compound, space group, system, functional, remark, result
α-molybdenum trioxide, Pnma, "Li substituting for Mo (Li_Mo), 25% Li substitution", optB86b-vdW, "doubtful: the moment doesn't fit the electron count, so bands are partly filled on this k-mesh", total spin moment ms of the cell 1.921 μB; largest local magnetic moment (spin contribution) 0.786 μB
Ti3Cu4Ge2, P-62m, "(10-10) surface, 5.3 Å film", HISS, -, DOS within ~0.2 eV of EF 0.533 states/eV per atom
HfSnO₄, I-4m2, "neutral Hf vacancy (V_Hf), simulation box of 30 atoms", r2SCAN, -, calculated largest Eg near the Fermi energy 2.614 eV; calculated HOMO-LUMO energy gap ΔEHL 0.000 eV
SrPdAl₃, -, "(100) slab, thickness ≈ 13 Å", mBEEF, -, electron work function 3.95 eV
Nb₂WTiSi₄, Pmm2, "Ta substituting for W (Ta_W), sublattice concentration 1/4", r2SCAN+SOC, doubtful: it includes the strain energy of another functional's geometry, energy of substitution -0.68 eV
edgarite (Nb₃FeS₆), -, "neutral H interstitial (Hᵢ), simulation box of 40 atoms", r2SCAN, "doubtful: the cells may be in different spin or electronic states, so their differences needn't come from the stated change", DOS within ~0.4 eV of EF 0.357 states/eV per atom; near-EF spin polarization 6.27 %; total spin moment ms of the cell 14.51 μB; largest local magnetic moment (spin contribution) 3.160 μB
Cd₂SSe, Pm, "In substituting for Cd (In_Cd) (site 1 of 6), sublattice concentration 1/12", HSE06, -, calculated largest Eg near the Fermi energy 1.405 eV; calculated HOMO-LUMO energy gap ΔEHL 0.000 eV
TaRhSi, Pnma, -, TPSS, -, DOS within ~0.4 eV of EF 0.343 states/eV per atom